Calculated properties

[r²SCAN+rVV10//rev-vdW-DF2] MoCl4 adsorbed on Si-terminated Mo3Si(110) precovered with 7.4 Cl per nm², 1.35 nm² cell (remark: the same calculation in rev-vdW-DF2 missed its lab check on clean surfaces; the layer rearranges into a higher form than its reference, and a lower one may exist): adsorption energy (negative if bound) = -0.35 eV
[HISS] a C dangling bond (backed by three Si) near the interface of SiO2 on the polar faces of 4H-SiC (model 4), 0.9 Å into the 4H-SiC from interface 2, the C face, (000-1), of 4H-SiC against SiO2 (remark: one site in one model; one charge is only metastable; the same calculation in HSE06 failed its lab check): transition level above valence band of 4H-SiC (+1/0) = -0.18 eV
[RPBE ΔSCF on r²SCAN+rVV10 geometries] bare Rh(111) surface, N atom (in C8H24N4Ta; bonded to 2 C and Ta; N-C 1.44 Å, N-Ta 2.06 Å) of reacted Ta(NMe2)5 (split into C8H24N4Ta (on Rh) and C2H6N (on Rh)), surface coverage 1.01 nm⁻² (remark: not checked against measurements; other products may be lower; the hole is probably overscreened in this small cell; a charge-transfer final state, so the main line may lie higher): core-level N 1s binding-energy shift (relative to N bonded to 2 C and Ta in gaseous Ta(NMe2)5, a mean over 5 such atoms, after adding the adsorbate-free surface's work function) = 0.07 eV
[ωB97M-V//ωB97X-D3(BJ)] gaseous MoF5(NiPr2), name: (diisopropylamido)pentafluoromolybdenum: change in the anion's energy on relaxing from the neutral's geometry = -0.39 eV